| formula | system | functional | remark | effective activation Gibbs energy at 25 °C (maximum rise above the lowest preceding minimum, reactants included) [kJ mol⁻¹] |
|---|---|---|---|---|
| the aqueous cleavage of the Si-Si bond of SiH(SiH3)(OH)-SiH3 (a cluster model of silicon) by HF2⁻ | 3 further explicit waters, etchant at 1 mol/L, an alternative to the lowest path found, associative path | LC-ωPBE-D3(BJ)/SMD//B3LYP-D4 | this method missed its lab check | 92.6 |